Q³ α-cristobalite SiO2(101) surface (4.9 SiOH nm⁻²), band of the rock of CH3 bonded to N (mixed with the bend of OH bonded to Si; umbrella of CH3 bonded to Si; the highest in wavenumber of 4 such; one mode per cell) at the reacting site after the step O-H* + SiMe2(NMe2)2 → O-SiMe2(NMe2)* + HNMe2, in-plane cell area of 1.6 nm² by PBEsol (remark: such values missed their lab check in r2SCAN+rVV10; the product may have lower forms) -> harmonic wavenumber 1234 cm-1
c-silicon, defect pair of an Al substitutional and F in an interstitial position, charge 0, C1 symmetry, local vibrational mode: the only one, an asymmetric Si-F-Al stretch by r2SCAN -> harmonic wavenumber 723 cm-1, harmonic wavenumber (64-site cell, one k-point) 729 cm-1, harmonic wavenumber (³⁰Si in place of ²⁸Si at a Si 1.69 Å from the defect's F) 719 cm-1